Q: What does transition-state theory on r²SCAN+rVV10 give for the reaction Mg(C5H5)2(g) → MgC5H5* + C5H5* (dissociative adsorption; MgC5H5 goes to the P atom and C5H5 to the Ga atom) at two bonded surface atoms (bare Ga and bare P) on clean GaP(110) (1.25 nm² cell) (remark: this method missed its lab check on barriers)?
A: The common logarithm of the rate constant in s⁻¹ for the adsorbed reactant to cross the barrier at 400 °C is 3.5, the common logarithm of the rate constant in s⁻¹ for the adsorbed reactant to cross the barrier at 550 °C is 5.2 and the common logarithm of the rate constant in s⁻¹ for the adsorbed reactant to cross the barrier at 700 °C is 6.4.